Calculated properties

According to TASK, an O vacancy near the interface of amorphous La2O3 on amorphous HfO2 (5.2 Å into the amorphous HfO2 from interface 2, at a site bonded to 3 Hf) (remark: one site in one model; a metastable level in HSE06; includes a wider rearrangement of the stack; not converged with the cell's size; the same calculation in HSE06 missed its lab check) has an E(+1/0) − E_V, with E_V of amorphous La₂O₃ of 3.10 eV.